First-principles data

GeBiInTe₄, 2D slab by DFT (r2SCAN) (remark: doubtful) -> E_vac − E_VBM 5.53 eV
In2Se3, sheet by HSE06@PBE -> E_vac − E_VBM 6.67 eV
As2Te3, sheet by PBE0@PBE -> E_vac − E_VBM 5.22 eV
HfSn₂S₅Se, 2D slab, under an in-plane biaxial strain of +1.2% by DFT-PBE -> E_vac − E_VBM 6.20 eV
Bi₄Se₃S₃, 2D slab by r2SCAN+rVV10 -> E_vac − E_VBM 4.93 eV
PbSnCl4, sheet, +4% uniaxial strain along a shortest lattice vector, other dimensions held by DFT-PBEsol -> E_vac − E_VBM 6.60 eV
SnSSe, 2D slab, in-plane uniaxial ε = +2.25%, ⊥ shortest lattice translation by HSE06@PBE -> E_vac − E_VBM 6.59 eV
WMoS4, sheet, +2% biaxial strain in its plane by DFT-PBE -> E_vac − E_VBM 5.69 eV
SbVC2, sheet, +2.4% biaxial strain in its plane by DFT-PBE (remark: doubtful) -> E_vac − E_VBM 5.68 eV
MgSn₃O₄, 2D slab by hybrid DFT (HSE06) (remark: doubtful) -> E_vac − E_VBM 5.92 eV
Sb₂Te₃, 2D slab by revPBE -> E_vac − E_VBM 4.98 eV
InGaS2, sheet, +3% uniaxial strain in its plane, at right angles to a shortest lattice vector, other dimensions held by DFT-PBEsol (remark: doubtful) -> E_vac − E_VBM 6.11 eV
HfNBr, 2D slab by DFT (LDA) -> E_vac − E_VBM 6.22 eV
GaS, 2D slab, keeping the GaSe lattice by DFT (r2SCAN) -> E_vac − E_VBM 6.23 eV
Sn3GeS8, sheet, +1% uniaxial strain along a shortest lattice vector by hybrid DFT (HSE06) -> E_vac − E_VBM 7.25 eV
SnSe, 2D slab, keeping the GeSe lattice by DFT-PBEsol -> E_vac − E_VBM 4.09 eV